DFT results

According to DFT (r2SCAN), intermetallic CoCuSn2 (P-3m1, no. 164) ((11-20) in-plane biaxial strain of -0.5%) has a strain perpendicular to the (11-20) plane of 0.568 %.
At the DFT (PBE) level, wurtzite AlN (P63mc) (-4.5% biaxial strain in the (11-20) plane) shows a strain perpendicular to the (11-20) plane of 3.591 %.
According to DFT (PBEsol), calcium zinc phosphide (CaZn2P2) (P-3m1, no. 164) ((11-20) in-plane biaxial strain of -0.75%) has a strain perpendicular to the (11-20) plane of 0.371 %.
At the DFT (r2SCAN) level, YLu2ScO6 (R3) (+0.5% biaxial strain in the (11-20) plane) shows a strain perpendicular to the (11-20) plane of -0.310 %.
According to DFT (PBEsol), cobalt nickel germanide (Co3Ni4Ge4) (P3m1, no. 156) ((11-20) in-plane biaxial strain of -1%) has a strain perpendicular to the (11-20) plane of 0.955 %.
At the DFT (r2SCAN) level, K3ClI2 (P-3m1) (-1.2% biaxial strain in the (11-20) plane) shows a strain perpendicular to the (11-20) plane of 0.992 %.
At the DFT (PBEsol) level, gallium aluminum arsenide (GaAl3As4) (P-3m1, no. 164) ((11-20) in-plane biaxial strain of -3.6%) shows a strain perpendicular to the (11-20) plane of 4.160 %.
According to DFT (PBE), hcp Ir (P6_3/mmc, no. 194) ((11-20) in-plane biaxial strain of -1.5%) has a strain perpendicular to the (11-20) plane of 1.206 %.
According to DFT (r2SCAN), zirconium iron germanide (ZrFe6Ge6) (P6/mmm, no. 191) ((11-20) in-plane biaxial strain of +1.2%) has a strain perpendicular to the (11-20) plane of -0.534 %.
According to DFT (r2SCAN), zirconium tungsten carbide (ZrWC) (P3m1, no. 156) ((11-20) in-plane biaxial strain of -2.25%) has a strain perpendicular to the (11-20) plane of 1.742 %.
At the DFT (PBE) level, Cd4Hg2SSe5 (P3m1, no. 156) ((11-20) in-plane biaxial strain of +0.8%) shows a strain perpendicular to the (11-20) plane of -0.861 %.
According to DFT (PBEsol), Ge3Si (R3m, no. 160) ((11-20) in-plane biaxial strain of -1.2%) has a strain perpendicular to the (11-20) plane of 0.618 %.